Simulation summary

PBEsol+DMFT gives a neutral Zr vacancy in C15 ZrCo2 (space group Fd-3m) (24-atom cell) a largest local d moment surviving at long times in the paramagnet of 0.351 μB and a maximum short-time (τ = 0) d-shell moment of 1.503 μB.
PBEsol+DMFT gives the (11-20) surface of Ti3InS6 (space group R-3) (5.8 Å film) a largest local d moment surviving at long times in the paramagnet of 0.462 μB, a maximum short-time (τ = 0) d-shell moment of 1.524 μB and an effective mass enhancement of 1.490.
PBEsol+DMFT predicts that a neutral vacancy on the Mn sublattice ($\mathrm{V_{Mn}}$) (site 2 of 2) in chromium manganese sulfide CrMn$_3$S$_6$ (space group R-3) (30 atoms per supercell) has a largest local d moment surviving at long times in the paramagnet of 2.680 μB and a maximum short-time (τ = 0) d-shell moment of 3.037 μB.
PBEsol+DMFT predicts that a neutral vacancy on the Ag sublattice ($\mathrm{V_{Ag}}$) in silver chromium gallium oxide Ag$_2$CrGaO$_4$ (space group C2/m) (32 atoms per supercell) has a largest local d moment surviving at long times in the paramagnet of 2.909 μB and a maximum short-time (τ = 0) d-shell moment of 3.064 μB.
PBEsol+DMFT gives PtNiGe (space group P4/nmm) a largest local d moment surviving at long times in the paramagnet of 0.007 μB, a maximum short-time (τ = 0) d-shell moment of 0.961 μB and an effective mass enhancement of 1.118.
PBEsol+DMFT gives the Ti-Ta-Al compound Ti$_2$TaAl$_3$ (space group Cmmm) a largest local d moment surviving at long times in the paramagnet of 0.211 μB, a maximum short-time (τ = 0) d-shell moment of 1.632 μB and an effective mass enhancement of 1.169.
PBEsol+DMFT predicts that 1:2 ordered perovskite Ba$_3$CoTa$_2$O$_9$ has a largest local d moment surviving at long times in the paramagnet of 2.867 μB and a maximum short-time (τ = 0) d-shell moment of 2.895 μB.
PBEsol+DMFT predicts that the (010) surface of La2RuFeSi4 (space group Amm2) (4.2 Å film) has a largest local d moment surviving at long times in the paramagnet of 0.663 μB, a maximum short-time (τ = 0) d-shell moment of 1.829 μB and an effective mass enhancement of 1.325.
PBEsol+DMFT gives the (11-20) surface of IrCo (space group P-6m2) (6.6 Å film) a largest local d moment surviving at long times in the paramagnet of 1.579 μB, a maximum short-time (τ = 0) d-shell moment of 1.905 μB and an effective mass enhancement of 3.162.
PBEsol+DMFT gives a neutral vacancy on the Co sublattice ($\mathrm{V_{Co}}$) (site 2 of 2) in Mo-Co-Al compound MoCo$_6$Al (space group P-6m2) (24 atoms per supercell) a largest local d moment surviving at long times in the paramagnet of 0.394 μB and a maximum short-time (τ = 0) d-shell moment of 1.785 μB.
PBEsol+DMFT gives the (100) surface of Zr2Ni2Sn (space group P42/mnm) (3.5 Å film) a largest local d moment surviving at long times in the paramagnet of 0.076 μB, a maximum short-time (τ = 0) d-shell moment of 1.043 μB and an effective mass enhancement of 1.104.
PBEsol+DMFT gives the ruthenium germanide Ru$_2$Ge$_3$ (space group P-4c2) a largest local d moment surviving at long times in the paramagnet of 0.024 μB and a maximum short-time (τ = 0) d-shell moment of 1.459 μB.